DFT results

Crystal & System & Method & Remark & Result \\
\hline
CoH(PF₃)₄ on Si-terminated CoSi₂(111) with 6.1 Co atoms per nm² preadsorbed & in-plane cell area 1.49 nm² & r2SCAN+rVV10//rev-vdW-DF2 & the same calculation in rev-vdW-DF2 missed its lab check on clean surfaces; may include the slab's own magnetism; an adsorbed state may be short-lived & adsorbate binding energy (negative = attractive) -1.14 eV \\
Si₂H₆ on a fluorinated rutile SnO₂(110) slab with 4.7 terminal and 4.7 bridging F per square nanometre & molecular adsorption, coverage 0.78 nm⁻² & r2SCAN+rVV10 & not checked against measurements; the gap nearly closes, so it's sensitive to the cell and method; depends on the slab's thickness; at best metastable, as a reacted form is lower in r2SCAN+rVV10 & electronic adsorption energy ΔE_ads, exothermic negative -0.36 eV \\
AlF at Al-terminated ZrAl₃(110) (D0₂₃ phase) & - & optB88-vdW//rev-vdW-DF2 & the same calculation in rev-vdW-DF2 missed its lab check & adsorbate binding energy (negative = attractive) -1.55 eV; formation energy E_f with respect to solid aluminum and gaseous HF and H₂ -1.71 eV \\
OH adsorbed on Si(111), with one OH on each top Si atom & molecular adsorption, coverage 0.87 nm⁻² & r2SCAN+rVV10 & not checked against measurements; an idealized termination; a bond of the surface opens & electronic adsorption energy ΔE_ads, exothermic negative -2.72 eV \\
Ru(chd)(CO)3 adsorbed on Al-terminated RuAl(100) precovered with 22.3 Ru per nm² & 1.61 nm² cell, chd: 1,3-cyclohexadiene & rev-vdW-DF2 & this method missed its lab check on clean surfaces; the surface itself rearranges; the layer rearranges into a higher form than its reference, and a lower one may exist; an adsorbate's ring lies on the surface, and has nearly left its metal; it may split as it lands; the search may have missed a lower arrangement of the layer & adsorbate binding energy (negative = attractive) -5.42 eV \\
Ru(acac)3 adsorbed on Zn-precovered Ru(0001) (15.7 Zn/nm²) & 1.59 nm² cell, acac: acetylacetonate & RPBE//rev-vdW-DF2 & the same calculation in rev-vdW-DF2 missed its lab check on clean surfaces & adsorbate binding energy (negative = attractive) 0.29 eV \\
Zn(CH2CH3)2 on a clean InAs(110) slab & molecular adsorption, coverage 0.64 nm⁻² & ωB97M-V//r2SCAN+rVV10 & the same calculation in r2SCAN+rVV10 missed its lab check & electronic adsorption energy ΔE_ads, exothermic negative -1.02 eV \\
PH₃ adsorbed on monolayer MoSe₂ (freestanding) & molecular adsorption, coverage 0.66 nm⁻² & HSE06-D3//r2SCAN+rVV10 & not checked against measurements & electronic adsorption energy ΔE_ads, exothermic negative -0.30 eV \\